Simulation summary

formula	space group	functional	result	experiment
NaPb2SbS4	Fmm2	r²SCAN	density 5.53 g/cm³; energy above competing phases 11 meV/atom; cohesive energy 3.36 eV/atom	-
ordered SrMg₁.₅Hg₂.₅	P4/mbm	r²SCAN	density 8.32 g/cm³; energy above competing phases 91 meV/atom; cohesive energy 1.44 eV/atom; states at Fermi level 0.42 per eV per atom	-
PaFeC2	Amm2	r²SCAN	density 10.53 g/cm³; cohesive energy 6.78 eV/atom; states at Fermi level 0.209 per eV per atom	-
Na₂AgSn	F-43m	r²SCAN	density 5.11 g/cm³; energy above competing phases 33 meV/atom; cohesive energy 2.23 eV/atom; states at Fermi level 0.39 per eV per atom	-
KCuIn₂S₄	I-4m2	r²SCAN	density 4.02 g/cm³	-
HfTi₂N₃	Immm	r²SCAN	density 8.51 g/cm³; energy above competing phases 32 meV/atom; cohesive energy 6.92 eV/atom; states at Fermi level 0.40 per eV per atom	-
MgGa₂	I4/mmm	r²SCAN	density 4.95 g/cm³; cohesive energy 2.48 eV/atom; states at Fermi level 0.354 per eV per atom	-
CsAgP₂O₆	C2	r²SCAN	density 3.69 g/cm³; energy above competing phases 22 meV/atom; cohesive energy 4.80 eV/atom	-
Mg₂Ga₂Se₂S₃	P-3m1	r2SCAN+rVV10	density 3.83 g/cm³; cohesive energy 3.89 eV/atom	-
LiLuMg₂Si₂	P-3m1	r²SCAN	density 4.23 g/cm³; energy above competing phases 54 meV/atom; cohesive energy 3.50 eV/atom; states at Fermi level 0.15 per eV per atom	-
NaSbTeO6	Pnn2	r²SCAN	density 5.37 g/cm³; energy above competing phases 73 meV/atom; cohesive energy 3.94 eV/atom	-
Si₇As	P-43m	r²SCAN	density 2.77 g/cm³; energy above competing phases 97 meV/atom; cohesive energy 4.38 eV/atom; states at Fermi level 0.30 per eV per atom	-
HfTi2Sb	I-4	r²SCAN	density 8.29 g/cm³; energy above competing phases 39 meV/atom; cohesive energy 5.00 eV/atom; states at Fermi level 0.67 per eV per atom	-
Cs₄(N₃)(OCN)₃	Pm	r2SCAN+rVV10	density 3.52 g/cm³; energy above competing phases 36 meV/atom; cohesive energy 4.88 eV/atom	-
ordered Ba₀.₉₃₇₅Sr₀.₀₆₂₅TiO₃	R3m	r2SCAN+rVV10	density 5.81 g/cm³; energy above competing phases 90 meV/atom; cohesive energy 6.54 eV/atom	-
Li2SrHfF8	I-4	r²SCAN	density 4.94 g/cm³; energy above competing phases 5 meV/atom; cohesive energy 5.38 eV/atom	-
olivine Mg₂SiO₄	-	r²SCAN	density 3.23 g/cm³; energy above competing phases -28 meV/atom; cohesive energy 5.86 eV/atom	density 3.2 g/cm³ (forsterite, specific gravity)
Ba4SnTe5	Imm2	r²SCAN	density 5.10 g/cm³; energy above competing phases 30 meV/atom; cohesive energy 4.00 eV/atom	-
cubic LiZnSb	-	r2SCAN+rVV10	density 5.35 g/cm³; energy above competing phases -54 meV/atom; cohesive energy 2.47 eV/atom	LiZnSb (GaGeLi type, P63mc): density 5.222 g/cm³
Cs₃PdC₂	P-31m	r²SCAN	density 3.84 g/cm³; cohesive energy 3.56 eV/atom; states at Fermi level 0.155 per eV per atom	-
TiSeS	P-3m1	r2SCAN+rVV10	density 4.24 g/cm³; energy above competing phases -2 meV/atom; cohesive energy 4.98 eV/atom; states at Fermi level 0.12 per eV per atom	-
CsBa₂Al₂H₁₁	I4/mmm	r²SCAN	density 3.24 g/cm³; energy above competing phases -4 meV/atom; cohesive energy 2.80 eV/atom	-
Sn₃O₂F₂	P-42₁c	r²SCAN	density 4.60 g/cm³; energy above competing phases 44 meV/atom; cohesive energy 4.25 eV/atom	-
FeNiSb₄	P2/m	r²SCAN	density 7.99 g/cm³; energy above competing phases 41 meV/atom; cohesive energy 3.31 eV/atom; states at Fermi level 0.25 per eV per atom	Fe0.5Ni0.5Sb2 (alloy, loellingite, Pnnm): density 8.12 g/cm³
SrYIr₄	F-43m	r²SCAN	density 14.23 g/cm³; cohesive energy 6.32 eV/atom; states at Fermi level 0.96 per eV per atom	-
Li₂Pd₂Bi	R-3m	r²SCAN	density 8.64 g/cm³; energy above competing phases 52 meV/atom; cohesive energy 3.16 eV/atom; states at Fermi level 0.38 per eV per atom	-
ThTaN3	Pm-3m	r2SCAN+rVV10	density 11.49 g/cm³; energy above competing phases 227 meV/atom; cohesive energy 7.37 eV/atom	-
ordered Hg₀.₅Cd₀.₅V₂O₆	P-1	r²SCAN	density 5.43 g/cm³; energy above competing phases 3 meV/atom; cohesive energy 5.19 eV/atom	-
Cu2HgSiTe4	Pmm2	r2SCAN+rVV10	density 6.48 g/cm³; cohesive energy 3.06 eV/atom; states at Fermi level 0.137 per eV per atom	Cu2HgSiTe4 (stannite, I-42m): density 6.551 g/cm³ (300 K, X-ray)
scheelite-type SmVO₄	-	r²SCAN	density 5.90 g/cm³; energy above competing phases 21 meV/atom	-
Li2AuSb	P63/mmc	r2SCAN+rVV10	density 7.02 g/cm³; energy above competing phases 17 meV/atom; cohesive energy 3.01 eV/atom; states at Fermi level 0.06 per eV per atom	-
CaY₂Ga₆	P6/mmm	r²SCAN	density 5.49 g/cm³; energy above competing phases 17 meV/atom; cohesive energy 3.74 eV/atom; states at Fermi level 0.37 per eV per atom	-